Computed values

Si–N bond cleavage by HF together with H3O⁺ in the silicon nitride cluster model Si(NH2)3-NHSi(OH)3 in aqueous solution, 3 additional explicit water molecules, 1 M preassociated etchant, associative pathway; LC-ωPBE-D3(BJ)/SMD//B3LYP-D4 (remark: this method missed its lab check); Gibbs free energy of TS5 (H transfer) relative to the separated reactants at 25 °C: -126.5 kJ mol⁻¹; Gibbs energy change from the separated reactants to the fifth intermediate (adduct) at 25 °C: -150.2 kJ mol⁻¹; free-energy change for forming the sixth intermediate (adduct) from the separated reactants at 25 °C: -135.4 kJ mol⁻¹; ΔG_rel(TS7) vs. separated reactants, Si-N dissociation, 25 °C: -104.1 kJ mol⁻¹
Si–N bond cleavage in the silicon nitride cluster model Si(NHSiH3)F2-NHSiH3 by two HF molecules in aqueous solution, 3 additional explicit water molecules, 1 M preassociated etchant, associative pathway; LC-ωPBE-D3(BJ)/SMD//B3LYP-D4 (remark: this method missed its lab check); ΔG‡ of TS5 measured from the separated reactants (2 H transfers, 25 °C): -38.1 kJ mol⁻¹; Gibbs energy change from the separated reactants to the fifth intermediate (adduct) at 25 °C: -60.9 kJ mol⁻¹; ΔG(TS6, Si–N cleavage) vs. separated reactants at 25 °C: -12.2 kJ mol⁻¹; Gibbs energy ΔG of the post-reactive complex relative to the reactants at infinite separation (25 °C): -81.2 kJ mol⁻¹